Calculated properties

Q: What does r2SCAN give for Ca2Rh3Li (R-3m, #166)?
A: The electronic density of states near the Fermi level (within about 0.2 eV) is 0.624 states/eV per atom, the spin polarization near the Fermi level is -51.56 % and the largest single-site spin moment (m_max) is 0.398 Bohr magnetons.

Task: estimate the PBEsol result for MgIn2Se4 (I-4, #82).
Answer: average volume per atom 28 Å³ per atom

Q: What does HSE06 give for PbWO4 (I41/a, #88) (cell parameters taken from CaWO4)?
A: The lowest optical phonon frequency at Γ (imaginary shown as negative) is 36.14 cm⁻¹.

Task: estimate the PBEsol result for 4H-Ag (P63/mmc) (+2% biaxial strain in the (0001) plane, other dimensions held) (remark: doubtful).
Answer: elastic strain energy 10.18 meV per atom

Task: estimate the r²SCAN0 result for Cd3PbSeTe3 (R3m).
Answer: computed energy gap 2.2 eV

Q: What does LDA give for NaAlSeS (C2, #5) (remark: doubtful: it relaxed to a cell whose proportions differ from the given one's by over 8%)?
A: The formation energy per atom is -1.1 eV atom⁻¹.

Q: What does GW (G0W0@r²SCAN) give for CaMg3Se4 (Cm, #8) (under an applied pressure of 2 GPa)?
A: The computed direct band gap is 3.465 eV.

Task: estimate the HSE06 result for NbVN2 (P-6).
Answer: computed energy gap 0.0 eV

Q: What does r2SCAN give for Ti2InN (R3m, #160) (cell parameters taken from Hf2InN) (remark: without LO-TO splitting)?
A: The ω_max(Γ) is 483 cm⁻¹.

Q: What does MS1 give for VF2Cl2 (P2/c, #13) (under an applied pressure of 1.5 GPa)?
A: The largest single-site spin moment (m_max) is 0.990 Bohr magnetons.

Task: estimate the PET-OMat-S (machine-learned potential) result for CdZnS2 (R3m) (+4.5% shear strain between [0001] and [11-20]).
Answer: elastic strain energy 2.917 meV per atom and shearing stress 0.889 GPa

Task: estimate the HSE06 result for Hf2WTiSi4 (Pmm2, #25) (cell parameters taken from Nb2WTiSi4).
Answer: electronic density of states near the Fermi level (within about 0.2 eV) 0.467 states/eV per atom

Task: estimate the PBEsol result for BaAg2O2 (I41/amd, #141).
Answer: average volume per atom 18 Å³ per atom

Q: What does optB86b-vdW give for ScPdAg4 (F-43m)?
A: The average volume per atom is 18 Å³ per atom.

Task: estimate the PBEsol result for MgHfN2 (I41/amd, #141) (remark: without LO-TO splitting).
Answer: ω_max(Γ) 559 cm⁻¹

Q: What does PBEsol+DMFT give for CaInVF6 (P312) (-0.75% uniaxial strain along [0001])?
A: The highest long-lived on-site d-electron moment in the paramagnetic (PM) phase is 1.964 Bohr magnetons and the max. instantaneous d moment is 2.081 Bohr magnetons.